First-principles data

Q: What does r2SCAN meta-GGA give for Ti6RuRh5 (Immm) (remark: elastically unstable)?
A: The single-crystal elastic constant C44 is 57.3 GPa, the single-crystal elastic constant C55 is -6.7 GPa and the single-crystal elastic constant C66 is 64.0 GPa.

Q: What does r2SCAN+rVV10 give for C$_4$H$_{12}$N$_6$NiS$_2$ (P2$_1$/c, #14)?
A: The average Bader volume of Ni is 13.3 Å³, the average Bader volume of C is 7.4 Å³, the average Bader volume of N is 13.0 Å³, the average Bader volume of H is 4.6 Å³ and the average Bader volume of S is 26.3 Å³.